Simulation summary

a-In–Ga–Zn–O with cation ratio In:Ga:Zn = 1:1:4, O atom (bonded to 1 Ga and 4 Zn; to 1 Ga and 3 Zn without the defect; 3.39 Å from the defect) at an O vacancy holding one H (charge -1; as H on metal; the missing O was bonded to 1 Ga and 2 Zn; nearest metals Zn at 1.4 Å, Ga at 1.8 Å, Zn at 2.0 Å, Zn at 3.4 Å and In at 3.6 Å)
functional: r²SCAN
remark: such values missed their lab check; a learned potential made the glass; it may ionize in a larger cell; metals trap two of the electrons, and in HSE06 such forms are almost never as stable as charge +1
¹⁷O quadrupolar coupling constant C_Q: 3.14 MHz
electric field gradient asymmetry parameter: 0.34

amorphous In-Ga-O with In:Ga = 2:1, O atom (bonded to 2 In and 1 Ga; 3.21 Å from the defect) at an O vacancy (charge 0; the missing O was bonded to 4 In; nearest metals In at 1.8 Å, In at 2.1 Å, In at 2.3 Å, In at 2.7 Å and Ga at 3.7 Å)
functional: r²SCAN
remark: such values missed their lab check; a learned potential made the glass
¹⁷O quadrupolar coupling constant C_Q: 4.94 MHz
electric field gradient asymmetry parameter: 0.70

amorphous In-Ga oxide (In:Ga = 3:1), O atom (bonded to 3 In and 1 Ga; 2.37 Å from the defect) at interstitial H (charge +1; as a hydroxyl; nearest metals In at 2.4 Å, In at 2.6 Å, Ga at 2.8 Å, In at 2.8 Å and In at 3.0 Å)
functional: HSE06 on r2SCAN geometries
remark: such values missed their lab check; a learned potential made the glass; includes a lasting rearrangement of the glass
¹⁷O quadrupolar coupling constant C_Q: 3.20 MHz

amorphous In-Zn oxide (In:Zn = 5:1), O atom (bonded to 2 In and 1 Zn; to 3 In and 1 Zn without the defect; 3.47 Å from the defect) at an O vacancy (charge 0; the missing O was bonded to 4 In; nearest metals In at 1.9 Å, In at 2.3 Å, In at 2.5 Å, In at 2.7 Å and Zn at 3.1 Å)
functional: LAK on r2SCAN geometries
remark: such values missed their lab check; a learned potential made the glass; it may ionize in a larger cell
¹⁷O quadrupolar coupling constant C_Q: 3.55 MHz

a-In–Ga–Zn–O with cation ratio In:Ga:Zn = 3:2:1, O atom (bonded to 2 In and 1 Ga; 2.35 Å from the defect) at interstitial H (charge -1; as a hydroxyl; nearest metals Ga at 2.4 Å, Ga at 2.5 Å, In at 2.6 Å, In at 2.9 Å and Ga at 3.3 Å)
functional: HSE06 on r2SCAN geometries
remark: such values missed their lab check; a learned potential made the glass; metals trap two of the electrons, and in HSE06 such forms are almost never as stable as charge +1
¹⁷O quadrupolar coupling constant C_Q: -4.68 MHz

amorphous In-Ga oxide (In:Ga = 1:2), O atom (bonded to 3 Ga; 3.21 Å from the defect) at an O vacancy (charge +2; the missing O was bonded to 1 In and 2 Ga; nearest metals Ga at 2.4 Å, In at 2.5 Å, Ga at 2.5 Å, In at 3.1 Å and Ga at 3.6 Å)
functional: LAK on r2SCAN geometries
remark: such values missed their lab check; a learned potential made the glass; includes a lasting rearrangement of the glass
¹⁷O quadrupolar coupling constant C_Q: 4.83 MHz

a-In–Ga–Zn–O with cation ratio In:Ga:Zn = 4:1:1, O atom (bonded to 2 In, 1 Ga and 1 Zn at 1.89 to 2.35 Å), defect-free quenched configuration #5
functional: HSE06 on r2SCAN geometries
remark: such values missed their lab check; a learned potential made the glass
¹⁷O quadrupolar coupling constant C_Q: -1.40 MHz

amorphous Ga-Zn-O with Ga:Zn = 2:1, O atom (bonded to 2 Ga and 1 Zn; 3.20 Å from the defect) at an O vacancy (charge 0; the missing O was bonded to 3 Ga; nearest metals Ga at 1.4 Å, Ga at 2.2 Å, Ga at 2.8 Å, Zn at 3.3 Å and Ga at 3.3 Å)
functional: HSE06 on r2SCAN geometries
remark: such values missed their lab check; a learned potential made the glass; the sign means little, as η is near 1
¹⁷O quadrupolar coupling constant C_Q: 5.60 MHz

a-In–Ga–Zn–O with cation ratio In:Ga:Zn = 1:4:1, O atom (bonded to 2 In, 1 Ga and 1 Zn; to 1 In, 1 Ga and 1 Zn without the defect; 3.81 Å from the defect) at an O vacancy holding one H (charge -1; as H on metal; the missing O was bonded to 1 In, 1 Ga and 1 Zn; nearest metals Zn at 2.2 Å, Ga at 2.2 Å, In at 2.5 Å, Ga at 2.8 Å and Zn at 3.1 Å)
functional: HSE06 on r2SCAN geometries
remark: such values missed their lab check; a learned potential made the glass; it may ionize in a larger cell; metals trap two of the electrons, and in HSE06 such forms are almost never as stable as charge +1
¹⁷O quadrupolar coupling constant C_Q: -4.57 MHz

amorphous Ga-Zn-O with Ga:Zn = 5:1, O atom (bonded to 3 Ga; 2.87 Å from the defect) (the higher in coupling of 2 such) at an O vacancy holding one H (charge +1; as H on metal; the missing O was bonded to 3 Ga and 1 Zn; nearest metals Ga at 1.7 Å, Ga at 2.1 Å, Ga at 2.3 Å, Zn at 2.8 Å and Ga at 3.5 Å)
functional: HSE06 on r2SCAN geometries
remark: such values missed their lab check; a learned potential made the glass
¹⁷O quadrupolar coupling constant C_Q: 6.28 MHz

amorphous In-Ga-Zn oxide (In:Ga:Zn = 2:1:2), O atom (bonded to 2 In and 1 Zn; 3.13 Å from the defect) at an O vacancy (charge 0; the missing O was bonded to 2 In and 2 Ga; nearest metals In at 1.9 Å, Ga at 2.1 Å, Ga at 2.2 Å, In at 2.4 Å and Zn at 2.9 Å)
functional: r²SCAN
remark: such values missed their lab check; a learned potential made the glass; it may ionize in a larger cell
¹⁷O quadrupolar coupling constant C_Q: -4.57 MHz
electric field gradient asymmetry parameter: 0.68

amorphous In-Zn-O with In:Zn = 1:1, O atom (bonded to 1 In and 2 Zn at 1.89 to 2.06 Å), defect-free quenched configuration #5
functional: r²SCAN
remark: such values missed their lab check; a learned potential made the glass
¹⁷O quadrupolar coupling constant C_Q: -3.21 MHz
electric field gradient asymmetry parameter: 0.66

amorphous Ga-Zn-O with Ga:Zn = 1:5, O atom (bonded to 4 Zn; 3.23 Å from the defect) at an O vacancy (charge 0; the missing O was bonded to 1 Ga and 3 Zn; nearest metals Ga at 1.5 Å, Zn at 1.6 Å, Zn at 2.7 Å, Zn at 2.8 Å and Zn at 3.1 Å)
functional: r²SCAN
remark: such values missed their lab check; a learned potential made the glass
¹⁷O quadrupolar coupling constant C_Q: -1.76 MHz
electric field gradient asymmetry parameter: 0.33

amorphous Ga-Zn oxide (Ga:Zn = 1:1), O atom (bonded to 1 Ga and 2 Zn; 3.49 Å from the defect) at an O vacancy (charge +2; the missing O was bonded to 2 Ga and 1 Zn; nearest metals Ga at 3.0 Å, Zn at 3.0 Å, Ga at 3.0 Å, Ga at 3.0 Å and Ga at 3.7 Å)
functional: r²SCAN
remark: such values missed their lab check; a learned potential made the glass; includes a lasting rearrangement of the glass
¹⁷O quadrupolar coupling constant C_Q: 5.57 MHz
electric field gradient asymmetry parameter: 0.40

a-In–Ga–Zn–O with cation ratio In:Ga:Zn = 3:1:1, O atom (bonded to 1 In, 1 Ga and 1 Zn; 3.79 Å from the defect) at an O vacancy with one H 2.8 Å away (charge -1; as H on metal; the missing O was bonded to 3 In; the metals nearest to the vacant site are In at 1.6 Å, In at 1.8 Å, In at 2.3 Å, In at 3.2 Å and Ga at 3.6 Å)
functional: LAK on r2SCAN geometries
remark: such values missed their lab check; a learned potential made the glass; it may ionize in a larger cell; metals trap two of the electrons, and in HSE06 such forms are almost never as stable as charge +1
¹⁷O quadrupolar coupling constant C_Q: 3.92 MHz

amorphous In-Zn oxide (In:Zn = 2:1), O atom (bonded to 3 In and 1 Zn at 1.94 to 2.33 Å), defect-free, quenched sample 3
functional: HSE06 on r2SCAN geometries
remark: such values missed their lab check; a learned potential made the glass; the sign means little, as η is near 1
¹⁷O quadrupolar coupling constant C_Q: 2.29 MHz

a-In–Ga–Zn–O with cation ratio In:Ga:Zn = 10:1:1, O atom (bonded to 3 In at 2.08 to 2.24 Å), defect-free quenched configuration #5
functional: r²SCAN
remark: such values missed their lab check; a learned potential made the glass
¹⁷O quadrupolar coupling constant C_Q: 6.01 MHz
electric field gradient asymmetry parameter: 0.75

non-crystalline In₂O₃, O atom (bonded to 3 In; to 4 In without the defect; 3.37 Å from the defect) at an O vacancy (charge 0; the missing O was bonded to 4 In; nearest metals In at 2.0 Å, In at 2.2 Å, In at 2.5 Å, In at 2.5 Å and In at 3.4 Å)
functional: HSE06 on r2SCAN geometries
remark: such values missed their lab check; a learned potential made the glass; it may ionize in a larger cell
¹⁷O quadrupolar coupling constant C_Q: 5.41 MHz

non-crystalline InGaZnO₄, O atom (bonded to 2 In and 1 Ga; 3.34 Å from the defect) at an O vacancy with one H 3.4 Å away (charge -1; as H on metal; the missing O was bonded to 3 In and 1 Ga; the metals nearest to the vacant site are Ga at 1.5 Å, Zn at 1.9 Å, Ga at 2.2 Å, Zn at 3.2 Å and Ga at 3.3 Å)
functional: HSE06 on r2SCAN geometries
remark: such values missed their lab check; a learned potential made the glass; metals trap two of the electrons, and in HSE06 such forms are almost never as stable as charge +1
¹⁷O quadrupolar coupling constant C_Q: 5.62 MHz

amorphous Ga-Zn-O with Ga:Zn = 1:2, O atom (bonded to 4 Zn; 2.63 Å from the defect) at an O vacancy holding two H (charge 0; as two H on metals; the missing O was bonded to 1 Ga and 3 Zn; nearest metals Ga at 1.7 Å, Zn at 2.2 Å, Zn at 2.4 Å, Zn at 2.5 Å and Zn at 3.3 Å)
functional: HSE06 on r2SCAN geometries
remark: such values missed their lab check; a learned potential made the glass; includes a lasting rearrangement of the glass
¹⁷O quadrupolar coupling constant C_Q: -1.37 MHz

a-In–Ga–Zn–O with cation ratio In:Ga:Zn = 3:1:2, O atom (bonded to 2 In and 1 Ga; 2.92 Å from the defect) at an O vacancy with one H 3.3 Å away (charge -1; as H on metal; the missing O was bonded to 3 In and 1 Zn; the metals nearest to the vacant site are In at 1.7 Å, In at 2.1 Å, In at 2.5 Å, In at 2.7 Å and Zn at 3.7 Å)
functional: HSE06 on r2SCAN geometries
remark: such values missed their lab check; a learned potential made the glass; it may ionize in a larger cell; metals trap two of the electrons, and in HSE06 such forms are almost never as stable as charge +1
¹⁷O quadrupolar coupling constant C_Q: 5.44 MHz

amorphous In-Zn oxide (In:Zn = 1:3), O atom (neighbours Zn at 1.88 Å (which has 4 O), Zn at 1.91 Å (3 O), Zn at 1.97 Å (4 O); 2.32 Å from the defect) at an O vacancy with one H 3.4 Å away (charge -1; as H on metal; the missing O was bonded to 4 Zn; the metals nearest to the vacant site are In at 1.8 Å, Zn at 1.9 Å, Zn at 1.9 Å, Zn at 2.7 Å and Zn at 3.1 Å)
functional: LAK on r2SCAN geometries
remark: such values missed their lab check; a learned potential made the glass; it may ionize in a larger cell; metals trap two of the electrons, and in HSE06 such forms are almost never as stable as charge +1; the sign means little, as η is near 1
¹⁷O quadrupolar coupling constant C_Q: 4.83 MHz
electric field gradient asymmetry parameter: 0.90

amorphous In-Ga oxide (In:Ga = 1:5), O atom (bonded to 1 In and 2 Ga; 3.20 Å from the defect) at an O vacancy (charge +2; the missing O was bonded to 1 In and 2 Ga; nearest metals Ga at 1.7 Å, Ga at 2.3 Å, In at 2.5 Å, Ga at 3.0 Å and Ga at 3.2 Å)
functional: r²SCAN
remark: such values missed their lab check; a learned potential made the glass
¹⁷O quadrupolar coupling constant C_Q: 4.14 MHz
electric field gradient asymmetry parameter: 0.52

amorphous In-Ga-Zn oxide (In:Ga:Zn = 2:3:1), O atom (bonded to 1 In, 2 Ga and 1 Zn; to 2 Ga and 1 Zn without the defect; 3.25 Å from the defect) at an O vacancy (charge +2; the missing O was bonded to 2 In, 1 Ga and 1 Zn; nearest metals In at 2.3 Å, In at 2.6 Å, Zn at 2.7 Å, Ga at 2.7 Å and In at 3.4 Å)
functional: LAK on r2SCAN geometries
remark: such values missed their lab check; a learned potential made the glass
¹⁷O quadrupolar coupling constant C_Q: -2.54 MHz